First-principles data

At the r2SCAN meta-GGA level, NbOI2-type monolayer NbOI2 (at +2% biaxial strain, in a form with the cell's two metals shifted opposite ways, on the polar form's lattice) (remark: not checked against measurements) shows a total energy with respect to the polar structure of 11.93 meV per 8-atom cell.
At the r2SCAN meta-GGA level, single-layer NbOCl2 with the NbOI2-type structure (+4% in-plane biaxial strain, no polar off-centering, same unit cell as the polar structure) (remark: not checked against measurements) shows a total energy with respect to the polar structure of 411.19 meV per 8-atom cell.
According to r²SCAN+rVV10, single-layer NbOBr2 with the NbOI2-type structure (at -2% strain along the halogen-bridged axis with the other axis held, in a form with no polar shift, on the polar form's lattice) (remark: not checked against measurements) has a total energy with respect to the polar structure of 30.61 meV per 8-atom cell.